Computed values

## Hf2Ti7VN10 in Pm
r²SCAN results
net magnetization: 0.00 μ_B/atom